DFT results

With harmonic transition-state theory on optB88-vdW//rev-vdW-DF2, we obtain for Si2H6(ads) → 2 SiH3(ads) on Rh(111) with 6.0 preadsorbed Cl atoms per nm² (in-plane cell area 1.01 nm²) (remark: the same calculation in rev-vdW-DF2 missed its lab check on clean surfaces' barriers; it may split as it lands; the path may rise further; only an estimate, as no saddle converged; further bonds break past the saddle) a log10 of the forward rate coefficient in s⁻¹ at 200 °C of 11.9, a log10 of the forward rate coefficient in s⁻¹ at 300 °C of 11.9 and a log10 of the forward rate coefficient in s⁻¹ at 400 °C of 12.0. With harmonic transition-state theory on rev-vdW-DF2, we obtain for the ALD surface step Ti(CH3)F3* + H* → TiF3* + CH4* on the Al-terminated γ-TiAl(110) slab (remark: this method missed its lab check on barriers; a much lower path may exist) a log10 k_fwd (s⁻¹ per site, unit coverages) at 200 °C of -1.0, a log10 k_fwd (s⁻¹ per site, unit coverages) at 300 °C of 1.6, a log10 k_fwd (s⁻¹ per site, unit coverages) at 400 °C of 3.4 and a log10 of the reverse rate constant in s⁻¹ at 300 °C, per site at unit coverages of 3.8. Calculations on the bimolecular surface reaction of N(CH3)2 and H2O adsorbates to HN(CH3)2 and OH adsorbates on the (110) face of molybdenum with harmonic transition-state theory on RPBE//rev-vdW-DF2 yield a log10 k_fwd (s⁻¹ per site, unit coverages) at 200 °C of 8.4, a log10 k_fwd (s⁻¹ per site, unit coverages) at 300 °C of 9.0, a log10 k_fwd (s⁻¹ per site, unit coverages) at 400 °C of 9.5 and a log10 of the reverse rate constant in s⁻¹ at 300 °C, per site at unit coverages of 4.5. With harmonic transition-state theory on optB88-vdW//rev-vdW-DF2, we obtain for RuO(acac)* → Ru(acac)* + O* on the Ru(10-15) surface (acac: acetylacetonate) (remark: the same calculation in rev-vdW-DF2 missed its lab check on barriers) a log10 of the forward rate coefficient in s⁻¹ at 200 °C of 6.2, a log10 of the forward rate coefficient in s⁻¹ at 300 °C of 7.4, a log10 of the forward rate coefficient in s⁻¹ at 400 °C of 8.2 and a log10 of the reverse rate constant in s⁻¹ at 300 °C, per site at unit coverages of 5.0. Calculations on the reaction SiBr3* → SiBr2* + Br* on Si-terminated C54-TiSi2(111) with harmonic transition-state theory on rev-vdW-DF2 (remark: this method missed its lab check on barriers) yield a log10 of the forward rate coefficient in s⁻¹ at 200 °C of 11.2, a log10 of the forward rate coefficient in s⁻¹ at 300 °C of 11.4, a log10 of the forward rate coefficient in s⁻¹ at 400 °C of 11.6 and a log10 of the reverse rate constant in s⁻¹ at 300 °C, per site at unit coverages of 10.6. With harmonic transition-state theory on optB88-vdW//rev-vdW-DF2, we obtain for the reaction SiH2OC(CH3)(CHC(CH3)(O))* → SiHOC(CH3)(CHC(CH3)(O))* + H* on Sc/Si-terminated ScSi(010) (axes c < a < b) (remark: the same calculation in rev-vdW-DF2 missed its lab check on barriers; the program warned about an electronic state; the barrier may be too low, as DFT didn't follow the whole path) a log10 of the forward rate coefficient in s⁻¹ at 200 °C of 8.3, a log10 of the forward rate coefficient in s⁻¹ at 300 °C of 9.1, a log10 of the forward rate coefficient in s⁻¹ at 400 °C of 9.7 and a log10 of the reverse rate constant in s⁻¹ at 300 °C, per site at unit coverages of 6.8. Calculations on CH2NH2* → CH2* + NH2* on the Si-terminated TiSi(210) surface (b < c < a) with harmonic transition-state theory on rev-vdW-DF2 (remark: this method missed its lab check on barriers) yield a log10 of the forward rate coefficient in s⁻¹ at 200 °C of 4.0, a log10 of the forward rate coefficient in s⁻¹ at 300 °C of 5.7, a log10 of the forward rate coefficient in s⁻¹ at 400 °C of 6.9 and a log10 of the reverse rate constant in s⁻¹ at 300 °C, per site at unit coverages of -0.6. Calculations on the surface reaction cyclo[CH(SiCl3)CHCHCHCH](ads) → Cp(ads) + SiCl3(ads) on tetragonal MoSi2(112) with Si termination with harmonic transition-state theory on optB88-vdW//rev-vdW-DF2 (remark: the same calculation in rev-vdW-DF2 missed its lab check on barriers; the saddle is mainly another motion than the bond's breaking) yield a log10 of the forward rate coefficient in s⁻¹ at 200 °C of -3.5, a log10 of the forward rate coefficient in s⁻¹ at 300 °C of -0.5, a log10 of the forward rate coefficient in s⁻¹ at 400 °C of 1.6 and a reactive sticking coefficient at 300 °C (log10) of -2.8. With harmonic transition-state theory on r²SCAN+rVV10//rev-vdW-DF2, we obtain for the elementary step CH3C(NH)NH2* + * → CH3C(N)NH2* + H* on Co(0001) (remark: the same calculation in rev-vdW-DF2 missed its lab check on barriers) a log10 of the forward rate coefficient in s⁻¹ at 200 °C of 5.1, a log10 of the forward rate coefficient in s⁻¹ at 300 °C of 6.6, a log10 of the forward rate coefficient in s⁻¹ at 400 °C of 7.6, a log10 of the reverse rate constant in s⁻¹ at 300 °C, per site at unit coverages of -2.3 and a reactive sticking coefficient at 300 °C (log10) of 0.0. Calculations on the reaction SiHF3* → SiF3* + H* on Ni/Si-terminated NiSi(111) with harmonic transition-state theory on rev-vdW-DF2 (remark: this method missed its lab check on barriers) yield a log10 of the forward rate coefficient in s⁻¹ at 200 °C of 7.8, a log10 of the forward rate coefficient in s⁻¹ at 300 °C of 8.4, a log10 of the forward rate coefficient in s⁻¹ at 400 °C of 8.8, a log10 of the reverse rate constant in s⁻¹ at 300 °C, per site at unit coverages of -0.7 and a reactive sticking coefficient at 300 °C (log10) of -4.9. Calculations on AlH3(N(CH3)3)* → AlH2(N(CH3)3)* + H* on W(110) with harmonic transition-state theory on RPBE//rev-vdW-DF2 (remark: it probably has a faster way to split) yield a log10 of the forward rate coefficient in s⁻¹ at 200 °C of 12.3, a log10 of the forward rate coefficient in s⁻¹ at 300 °C of 12.5, a log10 of the forward rate coefficient in s⁻¹ at 400 °C of 12.6, a log10 of the reverse rate constant in s⁻¹ at 300 °C, per site at unit coverages of 10.8 and a reactive sticking coefficient at 300 °C (log10) of 0.0. With harmonic transition-state theory on RPBE//rev-vdW-DF2, we obtain for the surface reaction C6H6(ads) → cyclo[CCHCHCHCHCH](ads) + H(ads) on Cu(111) (remark: the reactant is unbound in this method, so this means little) a log10 of the forward rate coefficient in s⁻¹ at 200 °C of -0.6, a log10 of the forward rate coefficient in s⁻¹ at 300 °C of 1.7 and a log10 of the forward rate coefficient in s⁻¹ at 400 °C of 3.3. With harmonic transition-state theory on optB88-vdW//rev-vdW-DF2, we obtain for AlF3_ads → AlF2_ads + F_ads on aluminum-terminated Al3Ti(110) (remark: the same calculation in rev-vdW-DF2 missed its lab check on barriers) a log10 of the forward rate coefficient in s⁻¹ at 200 °C of 6.0, a log10 of the forward rate coefficient in s⁻¹ at 300 °C of 7.2, a log10 of the forward rate coefficient in s⁻¹ at 400 °C of 8.1, a log10 of the reverse rate constant in s⁻¹ at 300 °C, per site at unit coverages of 11.4 and a reactive sticking coefficient at 300 °C (log10) of 0.0. Calculations on O abstraction from adsorbed cyclo[CH(O)CHCHCHCH] by the Ni(111) surface to form Cp(ads) and O(ads) with harmonic transition-state theory on RPBE//rev-vdW-DF2 yield a log10 of the forward rate coefficient in s⁻¹ at 200 °C of 8.6, a log10 of the forward rate coefficient in s⁻¹ at 300 °C of 9.4, a log10 of the forward rate coefficient in s⁻¹ at 400 °C of 10.0 and a log10 of the reverse rate constant in s⁻¹ at 300 °C, per site at unit coverages of -0.8. With harmonic transition-state theory on rev-vdW-DF2, we obtain for the reaction ScCp3* → Sc(cyclo[CCHCHCHCH])Cp2* + H* on Al/Sc-terminated Al3Sc(111) (remark: this method missed its lab check on barriers; a lower path, on which other bonds change too, may exist) a log10 of the forward rate coefficient in s⁻¹ at 200 °C of 4.0, a log10 of the forward rate coefficient in s⁻¹ at 300 °C of 5.6, a log10 of the forward rate coefficient in s⁻¹ at 400 °C of 6.8 and a reactive sticking coefficient at 300 °C (log10) of -0.1. With harmonic transition-state theory on RPBE//rev-vdW-DF2, we obtain for the ligand-dissociation step Ir(cyclo[CCH2CH2CHCHCH2CH2CH])* ⟶ Ir* + cyclo[CCH2CH2CHCHCH2CH2CH]* at the Ir(111) surface (remark: the barrier may be too low, as DFT didn't follow the whole path; a much lower path may exist; DFT didn't follow the whole path) a log10 of the forward rate coefficient in s⁻¹ at 200 °C of -6.8, a log10 of the forward rate coefficient in s⁻¹ at 300 °C of -3.2, a log10 of the forward rate coefficient in s⁻¹ at 400 °C of -0.7 and a log10 of the reverse rate constant in s⁻¹ at 300 °C, per site at unit coverages of 10.0. With harmonic transition-state theory on rev-vdW-DF2, we obtain for the reaction Al(C2H5)I* → Al(C2H5)* + I* on Al-terminated θ-CuAl2(001) (remark: this method missed its lab check on barriers; the saddle has no imaginary mode on a rigid slab) a log10 of the forward rate coefficient in s⁻¹ at 200 °C of 9.7, a log10 of the forward rate coefficient in s⁻¹ at 300 °C of 10.2, a log10 of the forward rate coefficient in s⁻¹ at 400 °C of 10.6 and a log10 of the reverse rate constant in s⁻¹ at 300 °C, per site at unit coverages of 11.0. Calculations on the reaction W(CH3NCH2)(N(CH3)2)* → W(N(CH3)2)* + CH3NCH2* on Si-terminated tetragonal WSi2(112) with harmonic transition-state theory on optB88-vdW//rev-vdW-DF2 (remark: the same calculation in rev-vdW-DF2 missed its lab check on barriers; a much lower path may exist; an earlier saddle may be higher) yield a log10 of the forward rate coefficient in s⁻¹ at 200 °C of 1.9, a log10 of the forward rate coefficient in s⁻¹ at 300 °C of 4.1 and a log10 of the forward rate coefficient in s⁻¹ at 400 °C of 5.6. Calculations on the surface reaction cyclo[CH(SiI)CHCHCHCH]* → cyclo[CH(Si)CHCHCHCH]* + I* over the Si-terminated (111) plane of NiSi2 with harmonic transition-state theory on RPBE//rev-vdW-DF2 yield a log10 of the forward rate coefficient in s⁻¹ at 200 °C of 10.6, a log10 of the forward rate coefficient in s⁻¹ at 300 °C of 10.9, a log10 of the forward rate coefficient in s⁻¹ at 400 °C of 11.2 and a log10 of the reverse rate constant in s⁻¹ at 300 °C, per site at unit coverages of 10.3. With harmonic transition-state theory on rev-vdW-DF2, we obtain for the reaction SiH4* + F* → SiH3* + HF* on Si-terminated IrSi(011) (axes b < a < c) (remark: this method missed its lab check on barriers) a log10 k_fwd (s⁻¹ per site, unit coverages) at 200 °C of -5.6, a log10 k_fwd (s⁻¹ per site, unit coverages) at 300 °C of -2.6, a log10 k_fwd (s⁻¹ per site, unit coverages) at 400 °C of -0.5 and a log10 of the reverse rate constant in s⁻¹ at 300 °C, per site at unit coverages of -0.6. Calculations on the reaction SiClOC(CH3)(CHC(CH3)(O))* → SiOC(CH3)(CHC(CH3)(O))* + Cl* on Si-terminated PtSi(011) (axes b < a < c) with harmonic transition-state theory on r²SCAN+rVV10//rev-vdW-DF2 (remark: the same calculation in rev-vdW-DF2 missed its lab check on barriers) yield a log10 of the forward rate coefficient in s⁻¹ at 200 °C of 6.7, a log10 of the forward rate coefficient in s⁻¹ at 300 °C of 7.7, a log10 of the forward rate coefficient in s⁻¹ at 400 °C of 8.4 and a log10 of the reverse rate constant in s⁻¹ at 300 °C, per site at unit coverages of 8.1. Calculations on the step in which adsorbed Al(C2H5)2 and adsorbed TaF5 react to give adsorbed Al(C2H5)2F and adsorbed TaF4 on Al-terminated Al3Ta(110) with harmonic transition-state theory on optB88-vdW//rev-vdW-DF2 (remark: the same calculation in rev-vdW-DF2 missed its lab check on barriers) yield a log10 k_fwd (s⁻¹ per site, unit coverages) at 200 °C of 11.8, a log10 k_fwd (s⁻¹ per site, unit coverages) at 300 °C of 11.8, a log10 k_fwd (s⁻¹ per site, unit coverages) at 400 °C of 11.8 and a log10 of the reverse rate constant in s⁻¹ at 300 °C, per site at unit coverages of 5.4. Calculations on the dissociation of adsorbed Si3H8 into adsorbed SiH3SiHSiH3 and adsorbed H on the Ru/Si-terminated (110) surface of CsCl-type RuSi with harmonic transition-state theory on r²SCAN+rVV10//rev-vdW-DF2 (remark: the same calculation in rev-vdW-DF2 missed its lab check on barriers; an adsorbate has partly split; the surface itself rearranges; it probably has a faster way to split) yield a log10 of the forward rate coefficient in s⁻¹ at 200 °C of 5.3, a log10 of the forward rate coefficient in s⁻¹ at 300 °C of 6.5 and a log10 of the forward rate coefficient in s⁻¹ at 400 °C of 7.4. With harmonic transition-state theory on optB88-vdW//rev-vdW-DF2, we obtain for the reaction Co(Me-amd)* → Co(CH3NC(CH2)NCH3)* + H* on Si-terminated CoSi2(111) (Me-amd: N,N'-dimethylacetamidinate) (remark: the same calculation in rev-vdW-DF2 missed its lab check on barriers) a log10 of the forward rate coefficient in s⁻¹ at 200 °C of -5.1, a log10 of the forward rate coefficient in s⁻¹ at 300 °C of -2.2, a log10 of the forward rate coefficient in s⁻¹ at 400 °C of -0.1 and a log10 of the reverse rate constant in s⁻¹ at 300 °C, per site at unit coverages of 6.3.